Simulation summary

Formula & Space group & Case & Theory & Lowest optical phonon at the zone centre (negative if imaginary) [cm⁻¹] \\
\hline
trigonal CaTiO2S & P3m1 & - & DFT-PBE & 162.9 \\
rhombohedral InBAsSb & R3m & - & PET-OMAD-S (machine-learned potential) & 54.39 \\
hexagonal TaNb2CN2 & P-6m2 & - & PET-OMAD-S (machine-learned potential) & 122.4 \\
trigonal aluminum indium nitride (Al5InN6) & P31m & -1.5% biaxial strain in the (0001) plane & DFT-PBE & 166.5 \\